{"formula": "Rh2Ni3", "case": "thin film exposing the (0001) face, t_film ≈ 10 Å, surface ∥ parent {111}_cubic", "xc": "DFT-HSE06", "magnetic moment [μB per atom]": 0.8}